PBEsol gives the band of the rock of SiH2 bonded to Si (mixed with the wag of SiH2 bonded to Si; one mode per cell) at the reacting site after the step Si2H6(g) → Si2H5* + H* (at the two atoms of one dimer (bare Si and bare Si)) on bare silicon (001) surface with a 2×1 reconstruction (in-plane cell area of 2.4 nm²) (remark: not checked against measurements; the product may have lower forms) an infrared intensity (per cell, field normal to the surface) of 11 km/mol.
PBEsol gives the band of the Hf-O stretch of O bonded to Hf and Si (mixed with the O-Si stretch of SiH3 bonded to O; one mode per cell) at the reacting site after the step Hf-O-H* + SiH3(NiPr2) → Hf-O-SiH3* + HNiPr2 (earlier: HfCl4 binds at O-H and loses Cl as HCl, then H2O replaces the grafted group's Cl with OH, releasing HCl (three times)) on (101) surface of α-cristobalite SiO2 with 4.9 Q³ silanols/nm² (in-plane cell area of 1.6 nm²) (remark: not checked against measurements; the product may have lower forms; less sure, as it couples to atoms that were held) an infrared intensity (per cell, field normal to the surface) of 60 km/mol.